Mn<sub>2</sub>FeCo<sub>5</sub>Ni<sub>12</sub> (space group Pm) was studied in PET-OMat-S (machine-learned potential), where its bulk elastic modulus equals 181 GPa.
Zr2ScFe2Cu (space group I4mm) was studied in SevenNet-0 (machine-learned potential), where its bulk elastic modulus equals 127 GPa.
Within PET-MAD-S 1.6 (machine-learned potential), Mg<sub>2</sub>NH (space group Fd-3m) is found to have a bulk elastic modulus of 84 GPa.
Ni<sub>8</sub>Cu (space group I4/mmm) was studied in EAM (force field), where its bulk elastic modulus equals 175 GPa.
Within PET-OMAD-S (machine-learned potential), Ti4Ir3 (space group P63/m) is found to have a bulk elastic modulus of 190 GPa.
Ba3CaSr4Cd8 (space group R3m) was studied in DFT (PBEsol), where its bulk elastic modulus equals 16 GPa.
La<sub>2</sub>CoPtGe<sub>4</sub> (space group Amm2) was studied in DFT (PBEsol), where its bulk elastic modulus equals 110 GPa.
Within r2SCAN meta-GGA, Li<sub>2</sub>Si<sub>3</sub>GeAs<sub>6</sub> (space group P1) is found to have a bulk elastic modulus of 55 GPa.
Ta<sub>4</sub>FeRh (space group P4/mcc) was studied in DFT (PBEsol), where its bulk elastic modulus equals 239 GPa.
Ni<sub>4</sub>Au (space group C2/m) was studied in EAM (force field), where its bulk elastic modulus equals 145 GPa.
Within DFT (PBEsol), Mg5Rh6Bi (space group Cmmm) is found to have a bulk elastic modulus of 136 GPa.
Within DFT (PBEsol), Mg<sub>2</sub>B (space group P-3m1) is found to have a bulk elastic modulus of 66 GPa.
Within rVV10, HfSn<sub>4</sub>Se<sub>10</sub> (space group P-3m1) is found to have a bulk elastic modulus of 34 GPa.
LaNiAgSi<sub>2</sub> (space group P4/nmm) was studied in DFT (PBEsol), where its bulk elastic modulus equals 123 GPa.
Within MACE-MPA-0 (machine-learned potential), Fe6PdNi5 (space group Cmmm) is found to have a bulk elastic modulus of 175 GPa.
Within PET-MAD-S 1.6 (machine-learned potential), BaSrCd<sub>2</sub>Sb<sub>2</sub>Br<sub>2</sub> (space group P2/m) is found to have a bulk elastic modulus of 24 GPa.
Within SG4, Cd4 Hg2 S1 Se1 Te4 (space group No. 21) is found to have a bulk elastic modulus of 45 GPa.
Within PET-OMat-S (machine-learned potential), Y<sub>2</sub>Se<sub>2</sub>Te (space group Immm) is found to have a bulk elastic modulus of 40 GPa.
Within PET-OMat-S (machine-learned potential), NbMo<sub>3</sub>Ir<sub>6</sub>Co<sub>6</sub> (space group Imm2) is found to have a bulk elastic modulus of 267 GPa.
Hf<sub>2</sub>Zr<sub>2</sub>GaSi (space group C2) was studied in HSE06 hybrid DFT, where its bulk elastic modulus equals 129 GPa.
HfTi<sub>3</sub>C<sub>2</sub>N<sub>2</sub> (space group R3m) was studied in MACE-MPA-0 (machine-learned potential), where its bulk elastic modulus equals 275 GPa.
Mg<sub>5</sub>Sc<sub>3</sub> (space group I4/mmm) was studied in DFT (PBEsol), where its bulk elastic modulus equals 48 GPa.
Within SevenNet-0 (machine-learned potential), SrSbO<sub>2</sub>Cl (space group P2<sub>1</sub>/m) is found to have a bulk elastic modulus of 33 GPa.
Within PET-OMAD-S (machine-learned potential), Rh<sub>2</sub>In<sub>9</sub> (space group P2<sub>1</sub>/c) is found to have a bulk elastic modulus of 75 GPa.
Within DFT (PBEsol), Nb<sub>2</sub>IrPd (space group P4/mmm) is found to have a bulk elastic modulus of 241 GPa.
Ag<sub>10</sub>Cu<sub>3</sub>Au (space group Pm) was studied in EAM (force field), where its bulk elastic modulus equals 112 GPa.
Ga<sub>2</sub>SiTe (space group I-42d) was studied in HSE06 hybrid DFT, where its bulk elastic modulus equals 57 GPa.
In8AlGaP6Sb4 (space group C2) was studied in PET-MAD-S 1.6 (machine-learned potential), where its bulk elastic modulus equals 57 GPa.
Within DFT (PBEsol), LaPt<sub>4</sub>Zn<sub>2</sub>Al (space group R-3m) is found to have a bulk elastic modulus of 138 GPa.
MgHg<sub>2</sub>S<sub>3</sub> (space group Cmc2<sub>1</sub>) was studied in SevenNet-0 (machine-learned potential), where its bulk elastic modulus equals 49 GPa.
AlIn<sub>2</sub>GaN<sub>4</sub> (space group I-4) was studied in r2SCAN meta-GGA, where its bulk elastic modulus equals 170 GPa.
ZrTeSe4 (space group C2/m) was studied in rVV10, where its bulk elastic modulus equals 33 GPa.